We ran DFT (r2SCAN) on Ta₅Ni₄P₄ (I4/m) and found that its mean net atomic charge of Ta from Bader analysis is 1.12 e, its mean net atomic charge of Ni from Bader analysis is -0.12 e and its mean net atomic charge of P from Bader analysis is -1.27 e.